Calculated properties

We ran r2SCAN+rVV10 on Ca$_2$NiCd$_3$Ga$_4$ (P$\bar{4}$m2) and found that its ΔH$_f$ is -0.25 eV/atom. We ran DFT-PBEsol on Pd$_3$InSn$_2$Sb$_6$ (R$\bar{3}$) and found that its ΔH$_f$ is -0.24 eV/atom.